With r2SCAN+rVV10, we obtain for a freestanding Hf0.5Zr0.5O2 membrane with (001) faces and 6 cation layers, derived from the antipolar orthorhombic Pbca polymorph (orientation given in the axes of a 10.0 × 5.2 × 5.1 Å cell, Hf planes alternating with Zr planes, 2 H2O per surface, in-plane cell area 53 Å²) (remark: this method missed its lab check; the bare film is only metastable) a mean H2O uptake energy per molecule, relative to the adsorbate-free film (negative if downhill) of -2.458 eV.